Simulation summary

compound & symmetry & theory & result & observed \\
\hline
Tb$_3$Cu$_4$Ge$_4$ & Immm, orthorhombic & r²SCAN & mass density 8.80 g/cc; decomposition energy ΔE$_d$ (compound minus competing phases) -22 meV atom⁻¹; density of states at the Fermi level 0.19 per eV per atom & - \\
β-Ga$_2$O$_3$ & - & r2SCAN+rVV10 & mass density 5.98 g/cc; decomposition energy ΔE$_d$ (compound minus competing phases) -358 meV atom⁻¹; cohesive energy E$_c$ 5.07 eV atom⁻¹ & density 5.88 g/cm³ (β, X-ray density), cohesive energy 4.9031 eV per atom (β, monoclinic, 0 K) \\